Calculated properties

Crystal; Symmetry; System; Functional; Remark; Result
(11-20)-oriented rhombohedral ordered GeSe0.5Te0.5 surface; R3m, #160; 6.1 Å thick layer; hybrid DFT (HSE06); -; electron affinity 4.1 eV
(11-20)-oriented trigonal ordered Ta0.5Nb0.5W2 surface; P-3m1, #164; 9.0 Å thick layer; DFT (PBEsol); -; surface energy 3.2 J/m²
orthorhombic CaAu2Al; Pnma, #62; In replacing Al, 1-in-8 replacement; hybrid DFT (HSE06); -; substitution energy 0.4 eV
monoclinic Mg2Cd3SSe4; Cm, #8; neutral Mg vacancy (next to 3 S and 1 Se), 30 atoms/cell; DFT (PBEsol); doubtful: the moment doesn't fit the electron count, so bands are partly filled on this k-mesh; "net spin moment of the cell 1.555 μB; largest spin moment on one atom 0.196 μB"